Computed values

[transition-state theory on optB88-vdW//r2SCAN+rVV10 (no better than guessing on published processes)] clean Cu(111) vs. SiOCH modelled as methylated a-SiO₂ with 2.8 Si-CH₃/nm² and 1.4 OH/nm², initial uptake of TaCl5 after the inhibitor butanethiol (100 Pa; a layer with a one-molecule gap in each cell wherever it stays), precursor supplied at 10 Pa (remark: r2SCAN+rVV10 missed its lab check on sticking probabilities; first steps on ideal surfaces, not a film's selectivity; one patch of a glass that a learned potential made; the limits are for a further step that takes 1 s or no time; the slab may have a lower form; this approach missed its lab check on selectivity): lower bound on the uptake rate on Cu(111) relative to that on SiOCH at 250 °C, as log10 = -19.1, maximum log10 ratio of uptake rates, Cu(111) over SiOCH, at 250 °C (upper bound) = -7.9